DFT results

With DFT-HSE06, we obtain for a (001)-oriented surface of orthorhombic BaAu2GeSe4 (I222) (outermost layer AuSe2, subsurface BaGe, from the bulk band edges) an electron affinity χ of 4.0 eV.
Calculations on a (110)-oriented surface of orthorhombic Hg5O4Cl2 (Ibam) (outermost layer Cl, subsurface half a layer of Hg, 2 O, Hg and Hg3O2, from the bulk band edges) with DFT-HSE06 yield an electron affinity χ of 6.5 eV.
With DFT-HSE06, we obtain for a (100)-oriented surface of tetragonal Ba3Bi2O6 (I4/mmm) (outermost layer Ba3Bi2O6, subsurface Ba3Bi2O6, from the bulk band edges) an electron affinity χ of 1.1 eV.
Calculations on the (331) surface of Li2O (Fm-3m) (ending in Li over O, from the bulk band edges) with DFT-HSE06 yield an electron affinity χ of -1.1 eV.
Calculations on a (101)-oriented surface of orthorhombic ZrSnS3 (Pnma) (outermost layer Sn, subsurface S and S, from the bulk band edges) with DFT-HSE06 yield an electron affinity χ of 3.8 eV.
With DFT-HSE06, we obtain for a (001)-oriented surface of monoclinic Cu2HgSiTe2Se2 (C2) (outermost layer half a layer of Hg, subsurface Te, from the bulk band edges) an electron affinity χ of 4.2 eV.
With DFT-r2SCAN, we obtain for a (100)-oriented surface of cubic Sr2AlSbO6 (Fm-3m) (outermost layer Sr2O2, subsurface AlSbO4, from the bulk band edges) an electron affinity χ of 1.0 eV.
Calculations on the (110) surface of Y3CuO6 (P-1) (ending in O over O and Y, from the bulk band edges) with DFT-r2SCAN yield an electron affinity χ of 4.8 eV.
Calculations on the (110) surface of Cd8Te7Se (F-43m) (ending in Cd4Te4 over Cd4Te3Se, from the bulk band edges) with r²SCAN+rVV10 yield an electron affinity χ of 4.6 eV.
Calculations on a (31-1)-oriented surface of monoclinic vanadium(IV) fluoride (VF4) (P2_1/c) (outermost layer F (out of V2F2), subsurface 2 F, F, V2F (out of V2F2) and F, from the bulk band edges) with r²SCAN+U+rVV10 yield an electron affinity χ of 6.9 eV.
Calculations on a (11-20)-oriented surface of rhombohedral Ba6Ni5O15 (R32) (outermost layer 3 Ba, subsurface 3 O, from the bulk band edges) with r²SCAN+U yield an electron affinity χ of 2.2 eV.
Calculations on the (110) surface of NiTa2O6 (P42/mnm) (ending in 2 O over O, from the bulk band edges) with DFT-HSE06 yield an electron affinity χ of 4.3 eV.
Calculations on the (11-1) surface of clinopyroxene CaZnGe2O6 (C2/c) (ending in Ge over O, from the bulk band edges) with DFT-r2SCAN yield an electron affinity χ of 3.9 eV.
Calculations on a (100)-oriented surface of cubic TiV2O7 (Pa-3) (outermost layer O, subsurface V, from the bulk band edges) with DFT-HSE06 yield an electron affinity χ of 6.4 eV.
Calculations on a (0001)-oriented surface of hexagonal LiTaO2 (P6_3/mmc) (outermost layer half a layer of Li, subsurface O, from the bulk band edges) with DFT-r2SCAN (remark: The ionisation energy lies outside the usual range, so it may be wrong) yield an electron affinity χ of -0.9 eV.
With DFT-r2SCAN, we obtain for a (110)-oriented surface of tetragonal potassium ozonide (KO3) (I4/mcm) (outermost layer half a layer of K, subsurface O, from the bulk band edges) an electron affinity χ of 2.6 eV.